First-principles data

Calculations on bis(ethylcyclopentadienyl)ruthenium adsorbed on a full inhibitor layer of thiophene (bound by thiophene → C4H4S*; 2.5 per nm²) on bare Ru(0001) (1.57 nm² cell) with r²SCAN+rVV10 yield a shortest H–Ru distance between the molecule and the surface (H in the molecule, Ru in the surface) of 2.56 Å, an elevation of the precursor's Ru above the highest non-hydrogen atom of the undisturbed layer of 2.9 Å and a sum of the Bader net atomic charges over the adsorbed molecule of -0.01 e. With r²SCAN+rVV10, we obtain for H2 adsorbed on methylated amorphous SiO2 (a model of SiOCH), with 2.8 Si-CH3 and 1.4 OH per nm², carrying the product of O-H* + RuCp2 → O-Ru(C5H5)* + CpH (1.45 nm² cell) (remark: one patch of a glass that a learned potential made; the slab may have a lower form) a shortest H–Ru distance between the molecule and the surface (H in the molecule, Ru in the surface) of 1.73 Å, a relative lengthening of the adsorbate's most stretched H-H bond on adsorption of 15 % and a sum of the Bader net atomic charges over the adsorbed molecule of -0.02 e.